First-principles data

Crystal & System & Functional & Remark & Shortest Rh–Cl bond length (central atom to ligand) [Å] & Longest Rh–Cl distance from the central atom to a ligand [Å] & Cl-Rh-Cl bond angle (min.) [degrees] & Largest chlorine–rhodium–chlorine bond angle [degrees] \\
\hline
gaseous RhCl3⁺ & quartet, cation of: rhodium trichloride & ωB97X-D3(BJ) & a ground state's spin is unsure & 2.094 & 2.127 & 105 & 150 \\